DFT results

ZrO<sub>2</sub> [Pca2<sub>1</sub>], scandium atom occupying a zirconium lattice site (Sc<sub>Zr</sub>), in the growth limit that most favours this defect by r²SCAN with HSE06 band edges (remark: further charges may be stable) => defect formation energy at mid-gap -0.18 eV